Simulation summary

Calculations on magnesium-site lithium (Li_Mg) in Mg6GeO8 (Fm-3m, no. 225) with r2SCAN with HSE06 band edges (remark: further charges may be stable) yield a number of unpaired electrons per defect of charge 0 of 1 and a number of unpaired electrons per defect of charge -1 of 0.00.
With r2SCAN with HSE06 band edges, we obtain for S vacancy in CoSbS3 (Pnma) (site 4c at 0.28 0.25 0.21) (remark: further charges may be stable) a number of unpaired electrons per defect of charge 0 of 0.00 and a number of unpaired electrons per defect of charge -1 of 1.
Calculations on a potassium vacancy defect (Vac_K) in Ru2K4OCl10 (I4/mmm, no. 139) (Wyckoff position 4c at (0, 0.5, 0)) with r2SCAN+rVV10 with HSE06 band edges yield a number of unpaired electrons per defect of charge 0 of 1 and a number of unpaired electrons per defect of charge -1 of 0.00.
With r2SCAN+rVV10 with HSE06 band edges, we obtain for O on Se's site in BaSe3 (P-421m) (site 4e at 0.19 0.69 0.48) a number of unpaired electrons per defect of charge +1 of 1, a number of unpaired electrons per defect of charge 0 of 0.00 and a number of unpaired electrons per defect of charge -2 of 0.00.
Calculations on oxygen-site chlorine (Cl_O) in C7H14N2O4 (P-1, no. 2) (on the 2i (0.37, 0.53, 0.31) site) with r2SCAN+rVV10 with HSE06 band edges yield a number of unpaired electrons per defect of charge +1 of 0.00, a number of unpaired electrons per defect of charge 0 of 1 and a number of unpaired electrons per defect of charge -1 of 0.00.
Calculations on nitrogen on the gallium site (N_Ga) in AlGa2N3 (Imm2, no. 44) with r2SCAN with HSE06 band edges yield a number of unpaired electrons per defect of charge +2 of 0.00, a number of unpaired electrons per defect of charge +1 of 1, a number of unpaired electrons per defect of charge 0 of 0.00, a number of unpaired electrons per defect of charge -1 of 1 and a number of unpaired electrons per defect of charge -2 of 0.00.
With r2SCAN with HSE06 band edges, we obtain for magnesium on the tin site (Mg_Sn) in SnMg2GeP4 (I-4, no. 82) a number of unpaired electrons per defect of charge -1 of 1 and a number of unpaired electrons per defect of charge -2 of 0.00.
Calculations on hydrogen at an interstitial site (H_i) in Mg2GeO4 (Imma, no. 74) with r2SCAN with HSE06 band edges yield a number of unpaired electrons per defect of charge +1 of 0.00, a number of unpaired electrons per defect of charge 0 of 1 and a number of unpaired electrons per defect of charge -1 of 0.00.
With r2SCAN+rVV10 with HSE06 band edges, we obtain for an arsenic vacancy defect (Vac_As) in GeAsSe (Pnna, no. 52) a number of unpaired electrons per defect of charge +2 of 1, a number of unpaired electrons per defect of charge +1 of 0.00, a number of unpaired electrons per defect of charge 0 of 1, a number of unpaired electrons per defect of charge -1 of 0.00, a number of unpaired electrons per defect of charge -2 of 1 and a number of unpaired electrons per defect of charge -3 of 0.00.
With r2SCAN+rVV10 with HSE06 band edges, we obtain for a tellurium self-interstitial (Te_i) in wurtzite CdTe (P6_3mc, no. 186) a number of unpaired electrons per defect of charge +1 of 1 and a number of unpaired electrons per defect of charge 0 of 0.00.
With r2SCAN with HSE06 band edges, we obtain for a cobalt self-interstitial (Co_i) in CoAgO2 (P6_3/mmc, no. 194) a number of unpaired electrons per defect of charge +1 of 4 and a number of unpaired electrons per defect of charge 0 of 5.
With r2SCAN with HSE06 band edges, we obtain for oxygen-site fluorine (F_O) in TaRhSr4O8 (Cmmm, no. 65) (on the 4i (0, 0.16, 0) site) a number of unpaired electrons per defect of charge +1 of 0.00, a number of unpaired electrons per defect of charge 0 of 1 and a number of unpaired electrons per defect of charge -1 of 0.00.
Calculations on a barium vacancy defect (Vac_Ba) in ZnBaO2 (P3_121, no. 152) with r2SCAN with HSE06 band edges (remark: further charges may be stable) yield a number of unpaired electrons per defect of charge -1 of 1 and a number of unpaired electrons per defect of charge -2 of 0.00.
Calculations on aluminum-site magnesium (Mg_Al) in BaAl2P4O14 (P-1, no. 2) with r2SCAN with HSE06 band edges (remark: further charges may be stable) yield a number of unpaired electrons per defect of charge 0 of 1 and a number of unpaired electrons per defect of charge -1 of 0.00.
Calculations on nitrogen-site sulfur (S_N) in h-BN with r2SCAN+rVV10 with HSE06 band edges (remark: The perfect crystal gains by a distortion that a defect or a carrier set off in another calculation, so it is probably unstable at 0 K, and these numbers are for the undistorted form) yield a number of unpaired electrons per defect of charge +1 of 0.00, a number of unpaired electrons per defect of charge 0 of 1 and a number of unpaired electrons per defect of charge -1 of 0.00.
Calculations on sodium-site nickel (Ni_Na) in Na3BP2 (P2_1/c, no. 14) (4e (0.26, 0.71, 0.18)) with r2SCAN with HSE06 band edges yield a number of unpaired electrons per defect of charge +1 of 2, a number of unpaired electrons per defect of charge 0 of 1 and a number of unpaired electrons per defect of charge -1 of 0.00.
With r2SCAN+rVV10 with HSE06 band edges, we obtain for tellurium on the fluorine site (Te_F) in AgBaTeF (P4/nmm, no. 129) (remark: further charges may be stable) a number of unpaired electrons per defect of charge +1 of 0.00, a number of unpaired electrons per defect of charge 0 of 1 and a number of unpaired electrons per defect of charge -1 of 0.00.
Calculations on vanadium-site chromium (Cr_V) in V2SrO6 (C2/m, no. 12) with r2SCAN with HSE06 band edges (remark: The perfect crystal gains by a distortion that a defect or a carrier set off in another calculation, so it is probably unstable at 0 K, and these numbers are for the undistorted form) yield a number of unpaired electrons per defect of charge +1 of 0.00, a number of unpaired electrons per defect of charge 0 of 1 and a number of unpaired electrons per defect of charge -1 of 2.
Calculations on Ta vacancy in AgCu2TaSe4 (P-42m) with r2SCAN+rVV10 with HSE06 band edges (remark: further charges may be stable) yield a number of unpaired electrons per defect of charge +1 of 0.00, a number of unpaired electrons per defect of charge 0 of 1, a number of unpaired electrons per defect of charge -1 of 2, a number of unpaired electrons per defect of charge -2 of 1 and a number of unpaired electrons per defect of charge -3 of 0.00.
With r2SCAN+rVV10 with HSE06 band edges, we obtain for tellurium on the mercury site (Te_Hg) in Cd7HgTe8 (F-43m, no. 216) (remark: further charges may be stable) a number of unpaired electrons per defect of charge +2 of 0.00, a number of unpaired electrons per defect of charge +1 of 1 and a number of unpaired electrons per defect of charge 0 of 0.00.
With r2SCAN with HSE06 band edges, we obtain for an oxygen self-interstitial (O_i) in 2H-ScCuO2 (P6_3/mmc, no. 194) a number of unpaired electrons per defect of charge +1 of 1, a number of unpaired electrons per defect of charge 0 of 2, a number of unpaired electrons per defect of charge -1 of 1 and a number of unpaired electrons per defect of charge -2 of 0.00.
With r2SCAN with HSE06 band edges, we obtain for Y on Cu's site in YCuOSe (P4/nmm) a number of unpaired electrons per defect of charge +2 of 0.00, a number of unpaired electrons per defect of charge +1 of 1, a number of unpaired electrons per defect of charge 0 of 0.00, a number of unpaired electrons per defect of charge -1 of 1, a number of unpaired electrons per defect of charge -2 of 0.00 and a number of unpaired electrons per defect of charge -3 of 1.
Calculations on Zn on In's site in MgInAlTe4 (I-4) with r2SCAN+rVV10 with HSE06 band edges (remark: further charges may be stable) yield a number of unpaired electrons per defect of charge 0 of 1 and a number of unpaired electrons per defect of charge -1 of 0.00.
With r2SCAN with HSE06 band edges, we obtain for S vacancy in Cu2ZnSiS4 (Pmn21) (site 4b at 0.24 0.83 0.87) (remark: further charges may be stable) a number of unpaired electrons per defect of charge +2 of 0.00, a number of unpaired electrons per defect of charge 0 of 0.00, a number of unpaired electrons per defect of charge -1 of 1 and a number of unpaired electrons per defect of charge -2 of 0.00.
With r2SCAN with HSE06 band edges, we obtain for Cl on O's site in Zn2Ti3O8 (P4332) (site 24e at 0.11 0.14 0.39) (remark: further charges may be stable) a number of unpaired electrons per defect of charge +1 of 0.00 and a number of unpaired electrons per defect of charge 0 of 1.
Calculations on an aluminum vacancy defect (Vac_Al) in AlMgYSe4 (Imma, no. 74) with r2SCAN+rVV10 with HSE06 band edges (remark: further charges may be stable) yield a number of unpaired electrons per defect of charge +3 of 0.00, a number of unpaired electrons per defect of charge +2 of 1, a number of unpaired electrons per defect of charge +1 of 0.00 and a number of unpaired electrons per defect of charge -3 of 0.00.
Calculations on a lanthanum self-interstitial (La_i) in orthorhombic RhLaO3 with r2SCAN with HSE06 band edges (remark: further charges may be stable) yield a number of unpaired electrons per defect of charge +3 of 0.00 and a number of unpaired electrons per defect of charge +2 of 1.
With r2SCAN+rVV10 with HSE06 band edges, we obtain for tellurium on the selenium site (Te_Se) in In2Ba4Te2Se5 (P4/mbm, no. 127) (Wyckoff site 8k, x = 0.34, y = 0.84, z = 0.2) (remark: further charges may be stable) a number of unpaired electrons per defect of charge +1 of 1 and a number of unpaired electrons per defect of charge 0 of 0.00.
With r2SCAN with HSE06 band edges, we obtain for C on P's site in pseudocubic Si3P4 (P-43m) a number of unpaired electrons per defect of charge 0 of 1 and a number of unpaired electrons per defect of charge -1 of 0.00.
Calculations on a strontium vacancy defect (Vac_Sr) in PtZnSr3O6 (R-3c, no. 167) with r2SCAN with HSE06 band edges (remark: further charges may be stable) yield a number of unpaired electrons per defect of charge -1 of 1 and a number of unpaired electrons per defect of charge -2 of 0.00.
With r2SCAN with HSE06 band edges, we obtain for Lu vacancy in Lu2Mo3O12 (Pbcn) a number of unpaired electrons per defect of charge +2 of 1, a number of unpaired electrons per defect of charge 0 of 1, a number of unpaired electrons per defect of charge -1 of 0.00, a number of unpaired electrons per defect of charge -2 of 1 and a number of unpaired electrons per defect of charge -3 of 0.00.
With r2SCAN with HSE06 band edges, we obtain for Al on Ti's site in Pb5ZrTi4O15 (Cmm2) (site 4e at 0 0.1 0.45) a number of unpaired electrons per defect of charge +1 of 0.00, a number of unpaired electrons per defect of charge 0 of 1 and a number of unpaired electrons per defect of charge -1 of 0.00.